## bare Cu(111), ordered monolayer of the alkyne C14H26 (R-C≡CH → RCC* + ½ H2, R = dodecyl), 3.64 molecules per nm², 1 per cell
BEEF-vdW on rev-vdW-DF2 geometries results
remark: not checked against measurements
energy change per molecule on reaction of the gas with the uncoated surface (negative if energy is released): -0.98 eV
bare-substrate work function: 4.99 eV